Simulation summary

DFT-r2SCAN gives CoMn₃Sc₂ (Cmcm) a V/N of 15.7 A^3/atom.
r2SCAN+U+rVV10 gives TiTlNa₂Br₆ (P1) a convex hull distance ΔE_hull of 42 meV atom⁻¹, a D_calc of 4.26 g/cm³ and a heat of formation with spin-orbit effects included of -1.422 eV atom⁻¹.
DFT-r2SCAN predicts that Zn₃CuSr (Cmcm) has a main component Vzz of the EFG tensor at Sr of 2.29 ×10²¹ V/m², a Sr-site field-gradient asymmetry parameter of 0.50, an absolute value of eQV_zz/h at the strontium nucleus of 16.9 MHz, a highest NQR transition frequency for Sr of 2.75 MHz, a main component Vzz of the EFG tensor at Cu of 1.77 ×10²¹ V/m² and a Cu-site field-gradient asymmetry parameter of 0.51.
r2SCAN+rVV10 predicts that La₃NSe₃ (C2/m) has a V/N of 27.2 A^3/atom.
DFT-HSE06 predicts that α-rhodium(III) oxide has a theoretical bandgap energy of 2.53 eV. Experimentally, it has a band gap of 1.4 eV (I).
DFT-HSE06 predicts that Ag₂CeTl₂Te₄ (C2/m) has a theoretical smallest direct band-gap energy Eg,dir of 1.06 eV, a theoretical band gap in the presence of spin-orbit coupling of 0.58 eV and a theoretical lowest direct energy gap with spin–orbit effects of 0.88 eV.
DFT-r2SCAN predicts that GaZn₃Ca₃ (C2/m) has a V/N of 23.9 A^3/atom.
DFT-r2SCAN predicts that NaWSbO6 (Imma) has an electron effective mass along the c axis of 1.8 m_e, an electron effective mass along [010] of 1.9 m_e and an electron effective mass along a of 3.6 m_e.
DFT-r2SCAN predicts that ZnCdHg₂S₄ (I4̄2m) has an in-plane (ab) electron effective mass of 0.10 m_e and an electron effective mass along the c axis of 0.12 m_e.
r2SCAN+rVV10 predicts that Cs₂TeI₂Br₄ (I4/mmm) has a V/N of 38.8 A^3/atom.
DFT-r2SCAN predicts that Zn₅Cu₁₂Sr₂ (R3̄m) has an interband part of Im ε(ω) at a photon energy of 0.5 eV of 136, an interband part of Im ε(ω) at a photon energy of 0.75 eV of 76, an interband part of Im ε(ω) at a photon energy of 1 eV of 41, an interband part of Im ε(ω) at a photon energy of 1.25 eV of 29, an interband part of Im ε(ω) at a photon energy of 1.5 eV of 18 and an interband part of Im ε(ω) at a photon energy of 2 eV of 8.1.
DFT-r2SCAN predicts that Hf3Zr5N2 (Ibam) has a small-sphere absorption in water over the 400–700 nm range of 19 μm²/μm³ and a small-sphere absorption in water over the 700–1350 nm range of 5.5 μm²/μm³.
r2SCAN+U gives GaNiNaF₆ (P4₂nm) a total magnetic moment per atom of 0.00 μB per atom.
DFT-r2SCAN gives RuMnTaHf (P4mm) a theoretical band gap in the presence of spin-orbit coupling of 0.00 eV.
DFT-r2SCAN gives FeDy₂C₄ (Ibam) a bulk modulus of 155 GPa.
DFT-r2SCAN gives YTiO3Br (C2/m) a bromine 4p occupation number per atom of 5.4 and a normalized first moment of the occupied Br 4p projected density of states about the VBM of -1.31 eV.